We ran r2SCAN meta-GGA on P on N's site next to interstitial F in wurtzite GaN (P63mc) (net spin 1 μB at charge +2 and 0 μB at charge +1, in a metastable form at charge +1) (remark: it has rearranged away from the named sites; one charge is never the lowest (negative U); such values missed their lab check) and found that its luminescence band width at 0 K for capture of an electron by the defect with charge +2 is 0.33 eV.
When a Ga atom (bonded to 5 O; 3.31 Å from the defect) at an O vacancy holding one H (charge +1; as H on metal; the missing O was bonded to 3 Ga; nearest metals Ga at 1.9 Å, Ga at 2.2 Å, Ga at 2.6 Å, Ga at 2.7 Å and Ga at 2.9 Å) in Ga₂O₃ in the amorphous state is calculated with r2SCAN meta-GGA (remark: not checked against measurements; a learned potential made the glass; without the cell's charged background, about 0.2 eV higher per unit of positive charge; with the core hole its sign may differ), the initial-state Ga 1s binding energy relative to the average for gallium in the defect-free film is -0.01 eV and the initial-state contribution to the Ga 1s binding energy shift, referenced to the same atom with no defect present is 0.03 eV.
We ran r²SCAN+rVV10 on the reaction N-Zr(NEtMe)3* + N2H4 → N-Zr(NEtMe)2(NHNH2)* + HNEtMe (co-reactant's ligand exchange; following N-H* + Zr(NEtMe)4 → N-Zr(NEtMe)3* + HNEtMe; the grafted Zr is bonded to one NH and one NH2 of the surface) on β-Si₃N₄(0001) surface with 6.0 NH₂/nm² and 6.0 NH/nm² (periodic cell with a 1.50 nm² cross section) and found that its TS bond length of the new H-N bond is 1.26 Å, its TS bond length of the new Zr-N bond is 2.40 Å, its TS bond length of the scissile N-H bond is 1.32 Å, its TS bond length of the scissile Zr-N bond is 2.37 Å and its TS imaginary frequency (lower bound) is 1013 cm-1.
When a surface Hf atom (bonded to 4 O, and to 2 Cl of the adsorbate; 0.8 Å below the adsorbate-free surface's top heavy atom) beside reacted TaCl5 (split into Cl4Ta (on Hf and O) and Cl (on Hf)) on pristine monoclinic HfO₂(001) (coverage = 0.95/nm2) is calculated with PBEsol ΔSCF on r²SCAN+rVV10 geometries (remark: its lab check passed, but had no case like this; the surface is metastable, as it has a lower form; other products may be lower; less sure for a transition metal in a compound), the ΔBE(Hf 4f7/2) vs. the substrate peak is 0.23 eV.
We ran harmonic transition-state theory on optB88-vdW//rev-vdW-DF2 on HfNCl* → HfCl* + N* on the Hf/N-terminated HfN(100) surface (remark: the same calculation in rev-vdW-DF2 missed its lab check on barriers) and found that its decadic logarithm of the forward rate coefficient in s⁻¹ at 200 °C is -20.9, its decadic logarithm of the forward rate coefficient in s⁻¹ at 300 °C is -15.1, its decadic logarithm of the forward rate coefficient in s⁻¹ at 400 °C is -10.9 and its log10 kb (s⁻¹ per site, unit coverages) at 300 °C is 9.7.
We ran r²SCAN+rVV10 on the band of the O-H stretch of hydrogen-bonded OH bonded to Si (the 2nd highest in wavenumber of 3 such; one mode per cell) at the reacting site before the step O-H* + (O)2Hf(NEtMe)2* → (O)3Hf(NEtMe)* + HNEtMe (earlier: Hf(NEtMe)4 binds at O-H and loses NEtMe as HNEtMe, then the grafted group loses NEtMe as HNEtMe to another O-H) on amorphous SiO₂ with 4.1 OH/nm² (lateral cell size 1.5 nm²) (remark: one small patch, and a learned potential made the glass) and found that its ⟨d⟩ of the stretching bonds is 0.972 Å, its Cartesian interatomic force constant along the bond is 44.4 eV/Å² and its H···O H-bond distance is 2.00 Å.
When the reaction B-O + H2S → B-SH + H-O of one molecule with one B-O bond in borophosphosilicate glass with a 3:2:14 molar ratio of boron to phosphorus to silicon (model composition Si₂₈B₆P₄O₇₅) (one reaction site chosen for a low transition state: 1.37 Å bond, attacked B 3-fold coordinated by O, leaving O linked to 1 B and 1 Si at 127° from the bond) is calculated with PBE0-D3(BJ) on r²SCAN+rVV10 geometries (remark: the same calculation in r2SCAN+rVV10 missed its lab check on reaction energies; the glass is a bond-switching model), the reaction energy relative to the gas-phase molecule and the pristine glass (negative = exothermic) is 0.35 eV.
We ran DD-PBE0 on HSE06 geometries on Au replacing Si in 4H-silicon carbide (4H, charge state -2, S = 1/2, hexagonal Si site, approximately Cs symmetry) and found that its N↑ − N↓ summed over all Au atoms is 0.24 electrons, its N↑ − N↓ summed over all C atoms is 0.66 electrons and its N↑ − N↓ summed over all Si atoms is 0.10 electrons.
When one Ar atom in As₂Se₃ in the amorphous state (at one cell's bottleneck, in a ring of 6 As and 5 Se atoms, centred 2.1 Å from the nearest atom of the undisturbed glass, closest contact Ar to As 3.09 Å, at the transition state) is calculated with r²SCAN+rVV10 (remark: a learned potential made the glass; the top is approximate, as no saddle converged), the harmonic wavenumber ν̃ of the highest-frequency guest mode in a rigid glass matrix is 180 cm-1 and the 2nd largest harmonic wavenumber of the guest species with the host immobilized is 160 cm-1.
We ran r2SCAN meta-GGA on Ga replacing Al adjacent to S replacing N in w-aluminum nitride (lowest-energy structure taken separately for each charge) (remark: not checked against measurements) and found that its charge-state transition level (1+/0) referenced to the VBM is 4.50 eV, its dε(+1/0)/dP, referenced to the VBM is 16 meV/GPa and its pressure derivative of the (+1/0) level depth below the conduction-band minimum is 26 meV/GPa.
When an O atom (bonded to 2 In and 1 Ga; 3.95 Å from the defect) at interstitial H (charge -1; as a hydroxyl; nearest metals Ga at 2.4 Å, In at 2.5 Å, In at 2.7 Å, In at 2.9 Å and In at 3.0 Å) in amorphous In-Ga oxide (In:Ga = 2:1) is calculated with LAK on r²SCAN geometries (remark: such values missed their lab check; a learned potential made the glass; the structure isn't a minimum in HSE06; it may ionize in a larger cell; metals trap two of the electrons, and in HSE06 such forms are almost never as stable as charge +1), the oxygen-17 quadrupolar coupling C_Q is 4.81 MHz.
When the removal of one surface atom as GeF(g) on germanium (100)-(2×1) with a single hydrogen on each dimer atom, after 3.1 H per nm² are replaced by fluorine (lateral cell area of 1.28 nm²) is calculated with RPBE//r²SCAN+rVV10 (remark: not checked against measurements; an upper bound), the removal energy of the most easily removed site found, with surface species providing any ligands is 3.63 eV.
When W on Si's site at the 90° Shockley partial in Si (Fd-3m) (Burgers vector 1/6⟨112⟩, line along ⟨110⟩, glide plane (111), core structure: glide set, with the double-period reconstruction, one defect per 15.4 Å of line) is calculated with HSE06 on r²SCAN geometries (remark: the same calculation in r2SCAN missed its lab check), the defect–dislocation binding energy at EF = EV + 0.09 eV, positive for attraction is 0.84 eV and the defect–dislocation binding energy at EF = EV + 0.97 eV, positive for attraction is 1.27 eV.
We ran PBEsol (partly with r²SCAN force constants) + T-matrix on Fe replacing Zn in rhombohedral ZnInGaO₄ (indium gallium zinc oxide) (R3m) (ordered configuration, +1 charge state, 5 unpaired spins) (remark: not checked against measurements; the defect's scattering is probably a little low; a charged defect's resonance can depend on the cell's size; leaves out scattering by the defect's spin or reorientation; the real, disordered material conducts heat much less well) and found that its lowest frequency of resonant phonon scattering, identified from phase shifts, sharp or broad is 4.6 THz.
When an O vacancy with added 2 F near the interface of amorphous HfO2 on amorphous SiO2 (2.0 Å into the amorphous HfO2 from interface 1) is calculated with r2SCAN meta-GGA (remark: one site in one model; the defect moves or rebonds away from this site; a lower structure may be missing; not checked against measurements), the reaction energy for defect passivation using F₂ molecules as source or sink of atoms, Fermi level at the middle of the amorphous HfO₂ band gap (exothermic negative) is -8.77 eV and the passivation energy, 2 HF in and H₂ out, exothermic < 0, Fermi level at amorphous HfO₂ mid-gap is -3.13 eV.
We ran ωB97M-V//r²SCAN+rVV10 on the reaction Ga* + 3 F* + 2 HCOOH(g) → Ga vacancy + GaF(HCOO)2(g) + 2 HF(g) at a top Ga atom (originally bonded to 6 F) on sixfold-coordinated site on GaF₃(011̄2) (lateral cell area of 2.01 nm²) (remark: r2SCAN+rVV10 missed its lab check on which materials etch) and found that its net reaction energy per atom removed is 3.83 eV.
When the silylation channel of the gas-phase PtCl₂(CO)₂ + SiHCl₃ reaction leading to Pt(SiCl₃)Cl(CO)₂ + HCl is calculated with ωB97X-D3(BJ), the reacting Pt-Cl bond length in reactant 1 is 2.28 Å, the Mayer bond order of the reacting Pt-Cl bond in the first reactant is 0.81, the Hirshfeld charge q_Pt in reactant 1 is 0.33 e, the d(H–Si) of the reacting bond in the second reactant is 1.47 Å and the Mayer's bond order for the reacting hydrogen-silicon bond in the second-listed reactant is 0.94.
When the surface reaction CO₂* → CO* + O* on NiSi (111), Ni/Si-terminated, carrying 8.6 CO per nm² beforehand (simulation cell of 1.16 nm² in the surface plane) is calculated with rev-vdW-DF2 (remark: this method missed its lab check on clean surfaces' barriers; any barrier to entering the layer is left out), the Ea,app (from the gas-phase reactant) is 0.01 eV.
We ran GGA-PBEsol on the solute In on the (111) surface of Co (Fm-3m) (unreconstructed, with the B step (close-packed, with a triangular microfacet), on the vicinal (332) surface with terraces 11.3 Å wide, one In per 7.3 Å of step, with In in place of a top-layer Co atom in the terrace's middle) and found that its height relative to the unrelaxed terrace is 0.74 Å and its d_min(In-Co) is 2.61 Å.
We ran PBEsol with spin–orbit coupling + Landauer transport on Cl at the Σ9 (114)[1-10] symmetric tilt grain boundary in fcc Ir (substituting for Ir, 3.19 solute atoms per nm²) (remark: the same calculation in r2SCAN missed its lab check on pure metals' clean boundaries; a lower structure may exist; may not be converged) and found that its solute contribution to the specific grain boundary resistance is 0.187 fΩ m², its specific resistance (resistance × area) is 0.772 fΩ m², its average electron reflection coefficient is 60.1 % and its ballistic Landauer conductance per unit area is 0.7783 ×10¹⁵ S/m².
We ran HSE06 (partly with r²SCAN force constants) + T-matrix and Boltzmann transport on a N interstitial defect in zinc-blende GeSi (ordered host, 1×10²⁰ defects per cm³ in charge state +1, excluding free-carrier scattering) (remark: the same calculation in r2SCAN missed its lab check on dopants that give free carriers; rough, as its electronic state depends on the k-points; the real, disordered material conducts heat much less well) and found that its average phonon-defect scattering rate at 0.5 THz due to force-constant changes only is 0.054 ns⁻¹, its average phonon-defect scattering rate at 1 THz due to force-constant changes only is 1.4 ns⁻¹, its average phonon-defect scattering rate at 1.5 THz due to force-constant changes only is 36 ns⁻¹, its average phonon-defect scattering rate at 2 THz due to force-constant changes only is 60 ns⁻¹, its average phonon-defect scattering rate at 3 THz due to force-constant changes only is 62 ns⁻¹ and its average phonon-defect scattering rate at 4 THz due to force-constant changes only is 61 ns⁻¹.
When Nb replacing Zr adjacent to a F interstitial defect in monoclinic zirconium dioxide (P2₁/c) (charge -1, spin 1/2, about C1 symmetry, nucleus: Zr with 7 O at 2.06 to 2.24 Å, 3.42 Å from the atom with the most spin) is calculated with DD-PBE0 on HSE06 geometries (remark: not checked against measurements), the e²qQ/h (⁹¹Zr) is -25.9 MHz.
When a Ga atom (bonded to 4 O at 1.84 to 1.87 Å) in amorphous In-Ga-Zn oxide (In:Ga:Zn = 1:1:4) (defect-free, quenched sample 5) is calculated with r2SCAN meta-GGA (remark: such values missed their lab check; a learned potential made the glass; the sign means little, as η is near 1), the C_Q(⁷¹Ga) is 4.5 MHz and the quadrupolar asymmetry is 0.94.
When a surface C atom (bonded to H and 3 C; 0.1 Å above the adsorbate-free surface's top heavy atom) beside reacted EtSH (split into C2H5S (on C) and H (on C)) on bare diamond(100), with symmetric dimers (2×1) (coverage 0.99 per nm²) is calculated with r²SCAN ΔSCF on r²SCAN+rVV10 geometries (remark: its lab check passed, but had no case like this; other products may be lower), the BE(C 1s) relative to E_vac of the surface prior to adsorption (single-line experimental calibration) is 290.45 eV, the ΔBE(C 1s) vs. the substrate peak is -0.50 eV, the ΔBE_initial(C 1s) vs. substrate peak is -0.60 eV and the relaxation contribution to the C 1s chemical shift with respect to the substrate peak is 0.10 eV.
We ran r²SCAN on HSE06 geometries on C replacing N adjacent to Mg replacing B in cubic BN (boron nitride) (F4̄3m) (charge +1, spin 1/2, about C1 symmetry, nucleus: B with 4 N at 1.52 to 1.58 Å, 1.52 Å from the atom with the most spin) (remark: probably depends on the cell's size) and found that its CQ(¹¹B) is 0.37 MHz and its net unpaired spin inside the atomic Voronoi polyhedron is -0.005 electrons.
When bond cleavage in CH₃CH(CH₃)OH* to yield CH₃CH(CH₃)O* and H* on Mo(110) with an acetylacetonate adlayer of 2.3 ligands nm⁻² (1.75 nm² cell, acac: acetylacetonate) is calculated with optB88-vdW//rev-vdW-DF2 (remark: the same calculation in rev-vdW-DF2 missed its lab check on clean surfaces' barriers; the layer has a lower arrangement that the search missed; the clean surface's cell may differ in width), the change in transition-state energy from the clean surface, with both energies relative to the gas is 0.31 eV.
When NH_ads → H_ads + N_ads on NiAl(100), Al-terminated is calculated with optB88-vdW//rev-vdW-DF2 (remark: the same calculation in rev-vdW-DF2 missed its lab check), the energy barrier for the surface reaction from the adsorbed initial state is 1.66 eV.
We ran DFT-LDA on polar orthorhombic Hf₀.₂₅Zr₀.₇₅O₂ (space group 29) with cation-site Gd at 6.25% and compensating O vacancies on 1.56% of the O sublattice (unstressed, disorder represented by a single Zr₂₃Hf₇Gd₂O₆₃ quasirandom cell) and found that its direction-averaged clamped-strain static permittivity is 24.1, its κ along the long axis a (static, fixed strain) is 20.7, its constant-strain static dielectric constant, b-axis component is 25.5 and its static relative permittivity εr along the polar c-axis at constant strain is 25.9.
We ran rev-vdW-DF2 with spin-orbit coupling on a bilayer of MoSSe (S-Mo-Se from the bottom) on MoSSe (Se-Mo-S from the bottom) in AbA BcB stacking (under a vertical pressure of 2 GPa, sites lettered from the bottom, anions in capitals) (remark: not checked against measurements) and found that its zone-center VBM energy with the top-side vacuum level set to zero is -4.715 eV, its VBM weight on layer 1 from the bottom is 47 %, its VBM weight on layer 2 from the bottom is 53 %, its E_CBM(0.55 Γ→K) − E_vac (top side) is -4.000 eV, its contribution of layer 1 from the bottom to the conduction band minimum is 68 % and its contribution of layer 2 from the bottom to the conduction band minimum is 32 %.
We ran RPBE on rescaled r²SCAN geometries on a free-standing 1.23 nm thick (001) film of orthorhombic PdSi (palladium monosilicide) (Pnma) (slab of 16 atomic layers cleaved to leave Si 0.73 Å above the underlying Pd plane on each face) (remark: this method missed its lab check on elements' work functions) and found that its Φ is 4.50 eV.
We ran harmonic transition-state theory on r²SCAN+rVV10//rev-vdW-DF2 on the reaction HCOOH* → COOH* + H* on Ru(10-15) precovered with 1.8 (EtCp) per nm² (1.69 nm² cell) (remark: the same calculation in rev-vdW-DF2 missed its lab check on clean surfaces' barriers; any barrier to entering the layer is left out; the saddle is mainly another motion than the bond's breaking) and found that its base-10 logarithm of the reaction probability per incident gas molecule at 300 °C, if not blocked by the layer is 0.0.
When one impact of a neutral 5 eV O atom on pristine Cu(111) (incidence: normal, impact parameters: 0.71 Å and 1.90 Å (two first-layer Cu atoms), slab temperature: 0 K, depth origin: topmost host atom, positive downward) is calculated with r²SCAN molecular dynamics (remark: one trajectory, not a mean), the depth of the projectile at t = 40.4 fs is -1.22 Å, the depth of the projectile at t = 47.9 fs is -1.45 Å, the depth of the projectile at t = 89.8 fs is -1.71 Å, the depth of the projectile at t = 133.6 fs is -1.77 Å, the depth of the projectile at t = 184.5 fs is -1.14 Å and the depth of the projectile at t = 271 fs is -2.27 Å.